| Compound | Symmetry | Functional | Result |
|---|---|---|---|
| Pu2C3 | I-43d | r2SCAN | Pu 6d PDOS at E_F (states/eV/Pu atom) 0.30; Pu 5f PDOS at E_F (states/eV/Pu atom) 0.84; C 2p PDOS at E_F (states/eV/C atom) 0.11 |
| orthorhombic RbBeScTe3 | Cmcm, No. 63 | r²SCAN+rVV10 | V/N 30.6 A^3/atom |